DFT results

r2SCAN+rVV10 run on (101) Ca2As surface (I4/mmm), top layer a half layer of Ca, then Ca and As finished: work function = 2.54 eV
DFT-r2SCAN run on YRh2 (Fd-3m), (100) surface, ending in half a plane of Y over 2 Rh finished: work function = 3.61 eV
DFT-r2SCAN run on (001) Hf3SiN surface (Cmcm), top layer HfSi, then Hf finished: work function = 3.82 eV
DFT-r2SCAN run on (010) Ta2VC2 surface (C2/m), top layer Ta2VC2, then Ta2VC2 finished: work function = 4.14 eV
DFT-r2SCAN run on Mn2RuSn (I-4m2), (101) surface, ending in half a plane of Mn over Sn finished: work function = 3.94 eV
DFT-r2SCAN run on (100) half-Heusler TiPtGe surface, top layer a half layer of Pt, then TiGe finished: work function = 4.24 eV
DFT-r2SCAN run on (10-11) LiGaGe surface (P63mc), top layer a half layer of Li, then Ga finished: work function = 3.73 eV
DFT-r2SCAN run on (11-21) ScPdGe surface (P-62m), top layer 2 Ge, then 2 Sc finished: work function = 4.31 eV
DFT-r2SCAN run on (10-11) MnFe3 surface (P63/mmc), top layer 2 Fe, then 2 Fe finished: work function = 4.17 eV
DFT-r2SCAN run on (110) BaMg12 surface (I4/mmm), top layer 2 Mg, then 2 Mg and 2 Mg finished: work function = 3.53 eV
DFT-r2SCAN run on (101) orthorhombic Co2P surface, top layer CoP, then Co finished: work function = 4.70 eV
DFT-r2SCAN run on (10-11) 2H-AuAlO2 surface, top layer O, then Au (out of AuO) and Al finished: work function = 5.63 eV